First-principles data

formula & symmetry & theory & remark & heat of formation [eV/atom] \\
\hline
BaAg$_2$SnSSe$_3$ & Cm & r2SCAN-L & - & -0.84 \\
Zr3N4 & Fd-3m & LAK & doubtful: it includes the strain energy of another functional's geometry & -1.76 \\